First-principles data

CaPdGa6 (space group P4/mmm); DFT (r2SCAN); E_form -0.5 eV atom⁻¹